r2SCAN meta-GGA gives a neutral Mg vacancy in Mg3Ir2PtIn3 in P-62m (27 atoms/cell) a density of states within about 0.4 eV of the Fermi level of 0.426 states/eV per atom.

rev-vdW-DF2 predicts that a neutral W vacancy in WTiMo2Te8 in P-6m2 (48 atoms/cell) has a density of states within about 0.4 eV of the Fermi level of 0.400 states/eV per atom.

ωB97X predicts that MgNi4O8 in R-3m (remark: not the ground state) has a calculated widest gap near the Fermi level of 6.742 eV, a calculated gap between filled and empty levels of 6.742 eV and a largest spin moment on one atom of 1.711 μB.

v2-sregTM gives MgLa2O4(110) surface in Cmce (t_film = 5.0 Å) an ionization energy of 4.4 eV.